Calculated properties

Compound & Symmetry & Functional & Result & expt. \\
\hline
chalcopyrite silver gallium selenide & I-42d & r2SCAN & ε$_{∞}$ 7.77; ionic contribution to the dielectric constant 2.84; n 2.79; birefringence δ 0.020; normal-incidence reflectance below the band gap 0.223; electronic polarisability 16.5 Å³ per formula unit & electronic permittivity 6.8 (298 K), refractive index 2.57 (chalcopyrite), size of the birefringence 0.0328 (ne < no) \\
tetragonal Al2 C1 S1 & P-4m2 & HSE06 & ε$_{∞}$ 6.11; n 2.47; birefringence δ 0.051; normal-incidence reflectance below the band gap 0.180; electronic polarisability 9.15 Å³ per formula unit & - \\
orthorhombic dysprosium(III) selenide & Pnma & HSE06 & ε$_{∞}$ 8.07; n 2.84; birefringence δ 0.102; normal-incidence reflectance below the band gap 0.230; electronic polarisability 20.5 Å³ per formula unit & - \\
orthorhombic Cu4 Fe1 Ge2 S8 Zn1 & Amm2 & HSE06 & ε$_{∞}$ 6.94; n 2.63; birefringence δ 0.077; normal-incidence reflectance below the band gap 0.202; electronic polarisability 46.8 Å³ per formula unit & - \\
Ca2VO3(AsO4) & Cm & HSE06 & ε$_{∞}$ 3.02; n 1.74; birefringence δ 0.038; normal-incidence reflectance below the band gap 0.073; electronic polarisability 15.4 Å³ per formula unit & - \\
triclinic As1 Bi1 Mn1 O5 & P-1 & HSE06 & ε$_{∞}$ 3.94; n 1.98; birefringence δ 0.105; normal-incidence reflectance below the band gap 0.109; electronic polarisability 13.2 Å³ per formula unit & - \\
orthorhombic Cu2 S2 Sr1 & Pnma & r2SCAN & ε$_{∞}$ 7.73; ionic contribution to the dielectric constant 7.47; n 2.78; birefringence δ 0.129; normal-incidence reflectance below the band gap 0.222; electronic polarisability 14.9 Å³ per formula unit & - \\
BaSnTeO6 & P312 & r2SCAN & ε$_{∞}$ 3.23; ionic contribution to the dielectric constant 6.11; n 1.80; birefringence δ 0.127; normal-incidence reflectance below the band gap 0.081; electronic polarisability 14.6 Å³ per formula unit & - \\
rhombohedral rubidium iodate & R3m & HSE06 & ε$_{∞}$ 3.17; n 1.78; birefringence δ 0.129; normal-incidence reflectance below the band gap 0.079; electronic polarisability 9.38 Å³ per formula unit & - \\
triclinic P1 S1 Sc1 Se3 & P-1 & r2SCAN and r2SCAN+rVV10 & ε$_{∞}$ 6.58; ionic contribution to the dielectric constant 3.18; n 2.56; birefringence δ 0.540; normal-incidence reflectance below the band gap 0.193; electronic polarisability 23.0 Å³ per formula unit & - \\
monoclinic I1 O4 P1 Pb2 & P2$_{1}$/c & HSE06 & ε$_{∞}$ 4.23; n 2.06; birefringence δ 0.133; normal-incidence reflectance below the band gap 0.120; electronic polarisability 20.1 Å³ per formula unit & - \\
Na2NiFeF7 & Imma & HSE06 & ε$_{∞}$ 2.18; n 1.48; birefringence δ 0.028; normal-incidence reflectance below the band gap 0.037; electronic polarisability 9.27 Å³ per formula unit & - \\
BiGaAl2S6 & C2/c & r2SCAN and r2SCAN+rVV10 & ε$_{∞}$ 5.44; ionic contribution to the dielectric constant 7.78; n 2.33; birefringence δ 0.372; normal-incidence reflectance below the band gap 0.160; electronic polarisability 34.7 Å³ per formula unit & - \\
rhombohedral copper chromium disulfide & R3m & r2SCAN and PBEsol+U & ε$_{∞}$ 14.4; ionic contribution to the dielectric constant 2.80; n 3.79; birefringence δ 0.144; normal-incidence reflectance below the band gap 0.339; electronic polarisability 12.7 Å³ per formula unit & - \\
PrTeCl & P4/nmm & r2SCAN and r2SCAN+rVV10 & ε$_{∞}$ 8.10; ionic contribution to the dielectric constant 8.09; n 2.85; birefringence δ 0.299; normal-incidence reflectance below the band gap 0.230; electronic polarisability 13.9 Å³ per formula unit & - \\
hexagonal lanthanum fluorocarbonate & P-62m & HSE06 & ε$_{∞}$ 2.95; n 1.72; birefringence δ 0.113; normal-incidence reflectance below the band gap 0.070; electronic polarisability 7.03 Å³ per formula unit & - \\